Computed values

amorphous InGaZnO4 cooled from the melt at 3 K/ps, O atom (bonded to 2 In, 1 Ga and 1 Zn; 3.70 Å from the defect) at an O vacancy holding one H (charge -1; as H on metal; the missing O was bonded to 1 In, 1 Ga and 2 Zn; nearest metals Ga at 1.7 Å, Zn at 1.9 Å, In at 2.4 Å, Zn at 2.5 Å and Ga at 3.5 Å) | HSE06 on r2SCAN geometries (remark: such values missed their lab check; a learned potential made the glass; it may ionize in a larger cell; metals trap two of the electrons, and in HSE06 such forms are almost never as stable as charge +1) | ¹⁷O quadrupole coupling constant (C_Q): -2.72 MHz
α-quartz silica (P3_221, No. 154), P_Si–O_i complex, lowest-energy configuration for each charge state | DFT-HSE06 (remark: the supercell may bias an open shell's anisotropy; not checked against measurements) | formation energy relative to the unstrained crystal at -1.5% hydrostatic volume strain, defect charge 0: 13 meV | formation energy relative to the unstrained crystal at +1.5% hydrostatic volume strain, defect charge 0: -7 meV | formation energy at -2% (001) biaxial strain relative to the unstrained crystal, q = 0: 23 meV | formation energy at +2% (001) biaxial strain relative to the unstrained crystal, q = 0: 27 meV | formation energy at -1% strain under [100] uniaxial stress relative to the unstrained crystal, charge state 0, energetically most favourable orientation: -3 meV | formation energy at +1% strain under [100] uniaxial stress relative to the unstrained crystal, charge state 0, energetically most favourable orientation: -3 meV
Sb_5 on fully CH3-terminated Si(111) (one CH3 on each top Si atom), most stable of the structures adsorbed flat | r2SCAN+rVV10 | smallest Sb-Sb separation within the cluster: 2.67 Å | shortest adsorbate–H(surface) distance: 3.38 Å | Bader net charge on the supported cluster (positive = electron-deficient): -0.23 e | m_s of the cluster (Hirshfeld, net): 0.7 μ_B | cluster adhesion energy referenced to the unrelaxed gas-phase cluster in its supported shape (positive means bound): 0.78 eV
baddeleyite-type hafnium oxide, Cr_Hf defect, M_tot = 3 μ_B at q = -1, M_tot = 4 μ_B at q = -2 | HISS | ΔQ in the one-dimensional configuration coordinate diagram (-1/-2): 5.80 amu^½ Å | largest atomic displacement between the -1 and -2 charge states: 0.61 Å
CH2CHCHCH2* + O* → CH2CHCHCH* + OH* on Ru(10-11) | rev-vdW-DF2 (remark: this method missed its lab check) | reaction barrier referenced to the separately adsorbed reactants: 1.34 eV
adsorbate-free Mo(110), Cl atom (in Cl3Si; bonded to Si, and to 2 Mo of the surface) of the adsorbed product of the step SiCl4 → SiCl3* + Cl*, at a coverage of 0.89/nm² | r2SCAN ΔSCF on r2SCAN+rVV10 geometries (remark: not checked against measurements; the product may have lower forms) | chemical shift of the chlorine 2p3/2 binding energy relative to chlorine bonded to silicon in SiCl4 vapour, corrected by adding the work function of the adsorbate-free surface: -2.64 eV | Cl 2p3/2 BE shift, initial-state part (adsorbate-free surface WF added, reference: Cl bonded to Si in gas-phase SiCl4): 0.58 eV | Cl 2p3/2 core-level shift minus its initial-state part, both relative to Cl bonded to Si in gas-phase SiCl4 and with the adsorbate-free surface work function added: -3.22 eV